Calculated properties

When one added water molecule (whole or as two hydroxyls) in amorphous In-Ga oxide (In:Ga = 1:1) (at a site beside a void where it rests at charge 0 as two hydroxyls, with O bonded to Ga at 1.86 Å, In at 2.14 Å, and O bonded to Ga at 2.01 Å, In at 2.41 Å, In at 2.60 Å) is calculated with DD-PBE0 (remark: a learned potential made the glass; not checked against measurements, and a related check on crystals missed; one site in one model), the E_2OH − E_molecule is -0.61 eV.
When a single H2O inserted into amorphous In-Ga-Zn oxide (2:1:2 cation ratio) as an intact molecule or an OH pair (at a site beside a void where it rests at charge 0 as two hydroxyls, with O bonded to Zn at 2.09 Å, In at 2.25 Å, In at 2.29 Å, and O bonded to Zn at 1.95 Å, In at 2.30 Å) is calculated with HISS (remark: a learned potential made the glass; not checked against measurements, and a related check on crystals missed; one site in one model), the E_2OH − E_molecule is -0.06 eV.
We ran r2SCAN meta-GGA on one H2O molecule incorporated in a-In₂O₃ (intact or as two OH groups) (at a site beside a void where it rests at charge 0 as two hydroxyls, with O bonded to In at 2.16 Å, In at 2.29 Å, In at 2.31 Å, and O bonded to In at 2.12 Å, In at 2.24 Å, In at 2.63 Å) (remark: a learned potential made the glass; not checked against measurements, and a related check on crystals missed; one site in one model) and found that its E_2OH − E_molecule is -1.07 eV.
We ran r2SCAN meta-GGA on a single H2O inserted into amorphous In-Ga-Zn oxide (4:1:1 cation ratio) as an intact molecule or an OH pair (at a site beside a void where it rests at charge 0 as two hydroxyls, with O bonded to Ga at 1.86 Å, In at 2.19 Å, and O bonded to Zn at 2.10 Å, In at 2.25 Å, In at 2.27 Å) (remark: a learned potential made the glass; not checked against measurements, and a related check on crystals missed; one site in one model) and found that its E_2OH − E_molecule is -0.48 eV.
When one added water molecule (whole or as two hydroxyls) in amorphous In-Ga oxide (In:Ga = 1:2) (at a site beside a void where it rests at charge 0 as two hydroxyls, with O bonded to In at 2.20 Å, In at 2.42 Å, In at 2.51 Å, and O bonded to Ga at 1.94 Å, Ga at 2.00 Å) is calculated with r2SCAN meta-GGA (remark: a learned potential made the glass; not checked against measurements, and a related check on crystals missed; one site in one model), the E_2OH − E_molecule is -0.24 eV.
We ran r2SCAN meta-GGA on one added water molecule (whole or as two hydroxyls) in amorphous In-Zn oxide (In:Zn = 1:5) (at a site beside a void where it rests at charge 0 as two hydroxyls, with O bonded to Zn at 1.94 Å, Zn at 2.08 Å, Zn at 2.12 Å, and O bonded to Zn at 1.95 Å, Zn at 1.99 Å, Zn at 2.44 Å) (remark: a learned potential made the glass; not checked against measurements, and a related check on crystals missed; one site in one model; includes a lasting rearrangement of the glass) and found that its E_2OH − E_molecule is -0.85 eV.
When absorbed moisture (a single H2O, molecular or as two -OH groups) in low-density amorphous InGaZnO₄ at 5.24 g/cc (at a site beside a void where it rests at charge 0 as two hydroxyls, with O bonded to Ga at 1.97 Å, Zn at 2.06 Å, In at 2.42 Å, and O bonded to Ga at 1.96 Å, Ga at 1.98 Å) is calculated with HSE06 (relaxed in HSE06) (remark: a learned potential made the glass; not checked against measurements, and a related check on crystals missed; one site in one model), the E_2OH − E_molecule is -0.28 eV.
When a single H2O inserted into amorphous In-Ga-Zn oxide (3:2:1 cation ratio) as an intact molecule or an OH pair (at a site beside a void where it rests at charge 0 as two hydroxyls, with O bonded to Zn at 2.08 Å, In at 2.13 Å, In at 2.25 Å, and O bonded to In at 2.13 Å, In at 2.46 Å) is calculated with r2SCAN meta-GGA (remark: a learned potential made the glass; not checked against measurements, and a related check on crystals missed; one site in one model), the E_2OH − E_molecule is -0.01 eV.
When a single H2O inserted into amorphous In-Ga-Zn oxide (1:1:4 cation ratio) as an intact molecule or an OH pair (at a site beside a void where it rests at charge 0 as two hydroxyls, with O bonded to Zn at 2.11 Å, In at 2.26 Å, and O bonded to Zn at 1.97 Å, Zn at 2.08 Å, Zn at 2.18 Å) is calculated with HSE06 (relaxed in HSE06) (remark: a learned potential made the glass; not checked against measurements, and a related check on crystals missed; one site in one model; includes a lasting rearrangement of the glass), the E_2OH − E_molecule is -0.52 eV.
We ran HISS on one added water molecule (whole or as two hydroxyls) in amorphous In-Ga-Zn oxide (In:Ga:Zn = 2:3:1) (at a site beside a void where it rests at charge 0 as two hydroxyls, with O bonded to Ga at 1.92 Å, In at 2.26 Å, and O bonded to Ga at 1.85 Å, In at 2.28 Å) (remark: a learned potential made the glass; not checked against measurements, and a related check on crystals missed; one site in one model) and found that its E_2OH − E_molecule is -0.87 eV.
We ran HSE06 hybrid DFT on a single H2O inserted into amorphous In-Ga-Zn oxide (1:3:2 cation ratio) as an intact molecule or an OH pair (at a site beside a void where it rests at charge 0 as two hydroxyls, with O bonded to Zn at 2.03 Å, Zn at 2.07 Å, In at 2.17 Å, and O bonded to Zn at 1.98 Å, Ga at 2.03 Å) (remark: a learned potential made the glass; not checked against measurements, and a related check on crystals missed; one site in one model; includes a lasting rearrangement of the glass) and found that its E_2OH − E_molecule is -0.33 eV.
When one added water molecule (whole or as two hydroxyls) in amorphous In-Zn oxide (In:Zn = 1:3) (at a site beside a void where it rests at charge 0 as two hydroxyls, with O bonded to Zn at 2.00 Å, Zn at 2.02 Å, Zn at 2.04 Å, and O bonded to In at 2.16 Å, Zn at 2.21 Å, Zn at 2.26 Å) is calculated with HISS (remark: a learned potential made the glass; not checked against measurements, and a related check on crystals missed; one site in one model), the E_2OH − E_molecule is -0.27 eV.
When one added water molecule (whole or as two hydroxyls) in amorphous In-Ga oxide (In:Ga = 2:1) (at a site beside a void where it rests at charge 0 as two hydroxyls, with O bonded to In at 2.12 Å, In at 2.27 Å, In at 2.50 Å, and O bonded to Ga at 1.99 Å, In at 2.12 Å) is calculated with DD-PBE0 (remark: a learned potential made the glass; not checked against measurements, and a related check on crystals missed; one site in one model), the E_2OH − E_molecule is -0.40 eV.
We ran DD-PBE0 on one added water molecule (whole or as two hydroxyls) in amorphous Ga-Zn oxide (Ga:Zn = 1:1) (at a site beside a void where it rests at charge 0 as two hydroxyls, with O bonded to Ga at 1.88 Å, Ga at 1.98 Å, and O bonded to Ga at 2.00 Å, Ga at 2.14 Å, Ga at 2.20 Å) (remark: a learned potential made the glass; not checked against measurements, and a related check on crystals missed; one site in one model) and found that its E_2OH − E_molecule is -0.13 eV.
We ran HSE06 hybrid DFT on one added water molecule (whole or as two hydroxyls) in amorphous Ga2O3 (at a site beside a void where it rests at charge 0 as two hydroxyls, with O bonded to Ga at 1.90 Å, Ga at 1.97 Å, and O bonded to Ga at 1.91 Å, Ga at 2.02 Å) (remark: a learned potential made the glass; not checked against measurements, and a related check on crystals missed; one site in one model) and found that its E_2OH − E_molecule is -0.38 eV.
We ran DD-PBE0 on a single H2O inserted into amorphous In-Ga-Zn oxide (3:1:1 cation ratio) as an intact molecule or an OH pair (at a site beside a void where it rests at charge 0 as two hydroxyls, with O bonded to In at 2.18 Å, In at 2.25 Å, In at 2.27 Å, and O bonded to In at 2.20 Å, In at 2.21 Å) (remark: a learned potential made the glass; not checked against measurements, and a related check on crystals missed; one site in one model) and found that its E_2OH − E_molecule is -0.34 eV.
We ran r2SCAN meta-GGA on one added water molecule (whole or as two hydroxyls) in amorphous In-Zn oxide (In:Zn = 1:2) (at a site beside a void where it rests at charge 0 as two hydroxyls, with O bonded to Zn at 1.96 Å, Zn at 1.99 Å, In at 2.21 Å, and O bonded to Zn at 1.95 Å, Zn at 2.11 Å) (remark: a learned potential made the glass; not checked against measurements, and a related check on crystals missed; one site in one model) and found that its E_2OH − E_molecule is -0.13 eV.
We ran HSE06 hybrid DFT on one added water molecule (whole or as two hydroxyls) in amorphous In-Zn oxide (In:Zn = 1:1) (at a site beside a void where it rests at charge 0 as two hydroxyls, with O bonded to Zn at 1.99 Å, Zn at 2.10 Å, In at 2.30 Å, and O bonded to In at 2.15 Å, In at 2.23 Å) (remark: a learned potential made the glass; not checked against measurements, and a related check on crystals missed; one site in one model) and found that its E_2OH − E_molecule is -0.46 eV.
When a single H2O inserted into amorphous In-Ga-Zn oxide (2:1:1 cation ratio) as an intact molecule or an OH pair (at a site beside a void where it rests at charge 0 as two hydroxyls, with O bonded to Ga at 1.99 Å, In at 2.17 Å, In at 2.49 Å, and O bonded to In at 2.04 Å, In at 2.15 Å) is calculated with r2SCAN meta-GGA (remark: a learned potential made the glass; not checked against measurements, and a related check on crystals missed; one site in one model), the E_2OH − E_molecule is -0.62 eV.
We ran DD-PBE0 on one added water molecule (whole or as two hydroxyls) in amorphous In-Ga-Zn oxide (In:Ga:Zn = 1:4:1) (at a site beside a void where it rests at charge 0 as two hydroxyls, with O bonded to Ga at 2.01 Å, In at 2.11 Å, and O bonded to Ga at 1.93 Å, In at 2.33 Å) (remark: a learned potential made the glass; not checked against measurements, and a related check on crystals missed; one site in one model) and found that its E_2OH − E_molecule is -0.71 eV.
When one added water molecule (whole or as two hydroxyls) in amorphous Ga-Zn oxide (Ga:Zn = 1:5) (at a site beside a void where it rests at charge 0 as two hydroxyls, with O bonded to Ga at 1.90 Å, Zn at 2.01 Å, Zn at 2.10 Å, and O bonded to Zn at 1.95 Å, Zn at 2.06 Å) is calculated with DD-PBE0 (remark: a learned potential made the glass; not checked against measurements, and a related check on crystals missed; one site in one model; includes a lasting rearrangement of the glass), the E_2OH − E_molecule is -0.55 eV.
When a single H2O inserted into amorphous In-Ga-Zn oxide (5:1:3 cation ratio) as an intact molecule or an OH pair (at a site beside a void where it rests at charge 0 as two hydroxyls, with O bonded to In at 2.15 Å, In at 2.31 Å, and O bonded to Zn at 2.25 Å, In at 2.35 Å, In at 2.42 Å) is calculated with HSE06 hybrid DFT (remark: a learned potential made the glass; not checked against measurements, and a related check on crystals missed; one site in one model; includes a lasting rearrangement of the glass), the E_2OH − E_molecule is -1.20 eV.